Computed values

When the potassium silver chloride K3Ag2Cl5 in #44 is calculated with r2SCAN, the electronic dielectric constant is 2.89.
When CdSiP2 in #29 is calculated with r2SCAN, the electronic dielectric constant is 9.59.